ZnO (P42/mnm) / PBEsol+D3(BJ) / calculated minimum direct band gap 0.727 eV [measured: ZnO (hexagonal, P63mc): band gap = 3.35 eV]
SrCaPd2O6 (Amm2) / HSE / calculated E_gap 2.35 eV
Cd3 S3 Se1 Zn1 (R3m) / GGA-PBEsol (remark: doubtful) / mean high-frequency relative permittivity 6.736 / average lattice thermal conductivity at room temperature 8.497 W/m-K / basal-plane (⊥ c) lattice thermal conductivity at room temperature 8.293 W/m-K / lattice thermal conductivity in the c direction at room temperature 8.904 W/m-K / average lattice thermal conductivity of the isotopically pure crystal at room temperature 8.694 W/m-K / isotropically averaged refractive index n(λ → ∞) 2.595
Ag1 Mg1 Pt6 (Fm-3m) / GGA-PBEsol (remark: doubtful) / mean density of states in a window of roughly ±0.2 eV centred on EF 0.837 states/eV per atom
MgPb3Se3Te (R3m) / LDA / hole effective mass (harmonic mean over directions) 0.359 mₑ
Sc2 Se2 Te1 (R3m) / r2SCAN+rVV10 (remark: without LO-TO splitting) / maximum zone-center phonon frequency (no LO-TO splitting) 283 1/cm
hcp metallic silver, +2% biaxial (11-20) strain at constant perpendicular cell length / GFN1-xTB (tight binding) (remark: without LO-TO splitting) / maximum zone-center phonon frequency (no LO-TO splitting) 137 1/cm
F6 Fr1 Pt1 (R-3m), +2% biaxial (0001) strain at constant perpendicular cell length / PET-MAD-S 1.6 (machine-learned potential) (remark: doubtful: it relaxed to a cell whose proportions differ from the given one's by over 8%) / lowest ω_opt(Γ) (< 0 if imaginary) 55.97 1/cm